Calculated properties

RPBE run on Be2Si2As3P (space group Pm), Ga substituting for Si (next to 2 As and 2 P), 1 out of 8 finished: electronic density of states near the Fermi level (within about 0.4 eV) = 0.112 states/eV per atom
GGA-PBE run on YCo4Ni (space group Cmmm) finished: electronic density of states near the Fermi level (within about 0.4 eV) = 1.318 states/eV per atom, spin polarisation in the vicinity of the Fermi level = -62.93 %, largest on-site spin moment = 1.491 Bohr magnetons
GGA-PBEsol run on Al2CuAg (space group P4mm), Li substituting for Ag, 1 out of 8 finished: energy of substitution = -0.47 eV
GGA-PBEsol run on YGe2NbO8 (space group I-4), neutral Ge vacancy (site 2 of 2), 24-atom cell finished: total spin moment per cell = 4 Bohr magnetons, largest on-site spin moment = 0.564 Bohr magnetons
r²SCAN run on ZrHfGe2O8 (space group C2), neutral Hf-on-Ge antisite defect (site 1 of 2), supercell of 24 atoms finished: average outward breathing displacement of the defect's nearest neighbours = 0.178 Å, maximum atomic displacement in the host lattice = 0.182 Å
LDA run on Cu2O (space group Pn-3m) finished: E_form = -0.50 eV per atom; vs experiment: formation enthalpy -0.583 eV/atom (cuprite, 298 K)
GGA-PBEsol run on Ni4PtCo2Fe (space group P-4m2), neutral vacancy on the Pt sublattice, supercell of 32 atoms finished: average outward breathing displacement of the defect's nearest neighbours = -0.058 Å, maximum atomic displacement in the host lattice = 0.065 Å
HSE06@PBE run on silicon(IV) oxide (space group Pna2_1), Sb substituting for Si, 25% Sb doping finished: calculated maximum gap around the Fermi energy = 3.312 eV, calculated E_LUMO − E_HOMO = 1.598 eV, total spin moment per cell = 1 Bohr magnetons, largest on-site spin moment = 0.196 Bohr magnetons; vs experiment: undoped SiO2 (phase not stated): band gap 8.95 eV
HSEsol run on hafnium(IV) selenide, 2D sheet finished: calculated electronic band gap = 1.12 eV
r2SCAN+rVV10 run on Al5Ag (100) (space group C2/m), 21.0 Å thick (remark: doubtful) finished: electronic density of states near the Fermi level (within about 0.2 eV) = 0.361 states/eV per atom
r2SCAN+D4 run on ZnCu4 (110) (space group I4/m), 4.1 Å thick finished: electronic density of states near the Fermi level (within about 0.2 eV) = 0.304 states/eV per atom
r²SCAN run on Sr3Sn2O7 (space group Cmcm) finished: calculated maximum gap around the Fermi energy = 3.103 eV, calculated E_LUMO − E_HOMO = 3.103 eV